We ran r²SCAN+D3(BJ) on ordered NiSe0.5S1.5 (space group P-3m1, no. 164) and found that its ΔHf is -0.40 eV atom⁻¹.

When substitutional hafnium on the scandium site (Hf_Sc) in Sc4RuIr3 (space group I4/mmm, no. 139) (1 in 16) is calculated with N12 (remark: doubtful: it includes the strain energy of another functional's geometry), the substitution energy is -0.47 eV.